First-principles data

[r2SCAN+rVV10] AlN(10-10) (clean surface), surface Al atom (bonded to 3 N, and to N of the adsorbate; 0.1 Å below the adsorbate-free surface's top heavy atom) beside intact adsorbed NF3, coverage 1.08 per nm² (remark: at best metastable, as a reacted form is lower): shortest bond length Al-N = 1.77 Å, longest bond length Al-N = 1.85 Å, bond length Al-N (to the adsorbate) = 2.27 Å